DFT results

Q: What does r2SCAN+rVV10 give for a surface O atom (bonded to 3 Al; accepting an H bond from O; 2.9 Å below the adsorbate-free surface's top heavy atom) beside reacted SiHCl3 (split into Cl2H2OSi (with OH from the slab, with no bond to the surface) and Cl (on Al)) on amorphous Al2O3 with 7.2 OH per nm² (coverage 0.90 per nm²) (remark: one small patch, and a learned potential made the glass; the surface is metastable, as it has a lower form; other products may be lower)?
A: The length of the shortest oxygen–aluminum bond is 1.78 Å, the longest O–Al bond is 1.94 Å and the H···A contact length of the accepted hydrogen bond (D = O) is 1.66 Å.